{"formula": "Y6Ge2PS3", "sg": "C2/m", "xc": "r2SCAN", "bulk modulus [GPa]": 81}
{"formula": "Rb2Pd3S4", "sg": "Fmmm", "xc": "r2SCAN", "bulk modulus [GPa]": 26}
{"formula": "SrIrSiN", "sg": "P4/nmm", "xc": "r2SCAN", "bulk modulus [GPa]": 132}
{"formula": "Ag2Fe(BO3)2", "sg": "P-1", "xc": "r2SCAN+U", "bulk modulus [GPa]": 123}